First-principles data

compound, symmetry, system, theory, remark, result, lab value
R-phase bismuth iron oxide, -, +3% uniaxial strain parallel to [0001], LDA+U, not the ground state, magnetic moment 1.00 μB/atom, "BiFeO3 (perovskite): saturation moment per atom = 0.01 μB (in a saturating field, 5 K, weak ferromagnetism of canted antiferromagnet, epitaxial film, SQUID magnetometry)"
TiNbV2N4, P3m1, "(0001) biaxial strain, ε∥ = -4.5%, ε⊥ = 0", DFT (r2SCAN), -, density of states within about 0.2 eV of the Fermi energy 0.417 states/eV per atom, -
Li3Cr2Zn3, P4mm, -, DFT-LDA, doubtful: it includes the strain energy of another functional's geometry, heat of formation 0.39 eV atom⁻¹, -
YLu3Ni4Sb4, P-43m, at p = 3 GPa, HSE03, -, calculated E_gap 0.27 eV, -
Pb2TiSnO6, Pmm2, +1% (010) biaxial strain, vdW-DF-cx, -, effective mass of electrons 0.61 m₀, -
HgTe, P3221, "+1% biaxial strain in the (0001) plane, other dimensions held", DFT-LDA, doubtful: it relaxed to a cell whose proportions differ from the given one's by over 8%, calculated E_gap 0.00 eV, unstrained HgTe (F-43m): band gap = 0.0 eV (300 K)
TaSbO5, P2/m, -1.2% (001) biaxial strain, DFT (PBEsol), -, harmonic mean of the directional hole effective masses 1.574 m₀; energy relative to the unstrained structure 5.520 meV/atom; average of the two in-plane principal stresses (tension taken as positive) -5.695 GPa, -
SmSbTe, P4/nmm, -, DFT (PBE), -, density of states within about 0.2 eV of the Fermi energy 2.474 states/eV per atom; spin polarization near the Fermi level 78.61 %; largest atomic spin magnetic moment 5.325 μ_B, -
HfZrSiTa, Pm, -, DFT (PBEsol), -, density of states within about 0.2 eV of the Fermi energy 0.896 states/eV per atom, -
Y2AuAgSb4, P-4m2, -, DFT (PBEsol), -, ρ 8.624 g/cm³; nearest-neighbor distance averaged over all atoms 2.967 Å; lattice parameter a 4.302 Å; unit cell dimension c 10.09 Å; mean bond length between the Y site and its 12 nearest neighbours 3.253 Å, -
ordered AlP0.25As0.75, Pmm2, -, r2SCAN+D3(BJ), -, effective mass of electrons 0.30 m₀, -
monoclinic barium bismuth oxide, C2/m, -, DFT (PBE), -, heat of formation -1.78 eV atom⁻¹, -